| formula | symmetry | theory | nearest neighbours (V–S) [Å] | nearest neighbours (U–S) [Å] | nearest neighbours (Ba–S) [Å] |
|---|---|---|---|---|---|
| Ba2UVS6 | Fm-3m | r2SCAN meta-GGA | 2.40 | 2.57 | 3.51 |